Simulation summary

SevenNet-0+D3(BJ) (machine-learned potential) gives C5H4I2OS2 [C2/c, No. 15] (remark: without LO-TO splitting) a highest phonon wavenumber at q = 0 (without LO–TO splitting) of 3101 cm^-1.